DFT results

formula, symmetry, method, "energy of mixing ΔE_mix (reference states: PbSe and PbS, both in space group Fm-3m) [meV per atom]"
Pb2 S1 Se1, P4/mmm, LDA, 12.34